First-principles data

Task: estimate the r²SCAN result for the Ta3Ca2N6 (0 0 1) surface (C2/m) (slab: large).
Answer: adsorption energy of O by r2SCAN -1.75 eV

Task: estimate the r2SCAN+rVV10 result for Cd11Hg5P32 (P1).
Answer: bulk modulus 63 GPa

Task: estimate the r²SCAN result for AlBiO3 (I4/m).
Answer: shear modulus 57 GPa and Young's modulus 139 GPa

Q: What does r²SCAN give for the TiRh2Ge (1 1 2) surface (I4/mmm)?
A: The surface energy is 1.6 J/m2.

Task: estimate the r²SCAN result for La8PdGe5 (I-4).
Answer: formation energy -0.9 eV/atom

Task: estimate the r2SCAN+rVV10 result for InAlTeO6 (P-31c).
Answer: volume 11 Å³/atom

Q: What does r2SCAN+rVV10 give for Mg2HfTiN4 (C2)?
A: The magnetic moment is 0.0 μB/atom.

Q: What does r²SCAN give for Ti3W4C7 (P63/mmc)?
A: The density is 11.20 g/cm³, the energy above competing phases is 7 meV/atom, the cohesive energy is 7.63 eV/atom and the states at Fermi level is 0.10 per eV per atom.